Hf2FePtSb2 in I-42d, -1.2% biaxial strain in the (001) plane / MACE-MPA-0 (machine-learned potential) / elastic strain energy: 3.855 meV/atom / mean biaxial stress (tension positive): -2.605 GPa
NbPt in Pnma, on the lattice of NbCo / PBEsol / K0: 498 GPa
TiTaNiGe5 in P4/mmm / PBEsol / N(E) within ~0.2 eV of EF: 0.566 states/eV per atom
Rb3TaS4 in #217 / PBEsol / computed energy gap: 2.53 eV
Cs2RbAgF6 in #225 / MGGAC (remark: doubtful: a missing or small moment may come from starting with too little spin, or none) / N(E) within ~0.2 eV of EF: 1.022 states/eV per atom
C18H12N4 in #2, +1.5% biaxial strain in the (001) plane / rVV10 / effective mass of electrons: 1.34 m_e
BaCuAs in I41md / HSE06 (remark: doubtful: it includes the strain energy of another functional's geometry) / enthalpy of formation: -0.88 eV atom⁻¹
ordered SnS0.75Se0.25 in #25 / rev-vdW-DF2 / cell volume per atom: 24.8 Å^3/atom
CsVAs2O7 in #5, +4.5% biaxial strain in the (010) plane / PBEsol / cell volume per atom: 20.0 Å^3/atom
CaSnSeO6 in #149 / r2SCAN / cell volume per atom: 12.7 Å^3/atom
Hf2ZrGeSe8 in #65 / HSE06 / computed energy gap: 0.00 eV
Ga2TaPO8 in Cmmm, at 6 GPa / r2SCAN / G_Hill: 132.3 GPa / aggregate Young's modulus Y (VRH): 340.8 GPa / Hill-averaged Poisson ratio: 0.288 / longitudinal acoustic velocity (polycrystalline average): 7.957 km/s / polycrystalline transverse sound velocity: 4.344 km/s
Re3VS4Te4 in #160 / MS0 (remark: doubtful: it includes the strain energy of another functional's geometry) / enthalpy of formation: -0.42 eV atom⁻¹
NbSnSe4 in #12 / r2SCAN+D3(BJ) / cell volume per atom: 24.7 Å^3/atom
LaInS2 in #166, +1.5% biaxial strain in the (0001) plane / r2SCAN / effective mass of electrons: 1.02 m_e
ZnGeIn2O5 in P3m1 / TASK / effective mass of electrons: 0.28 m_e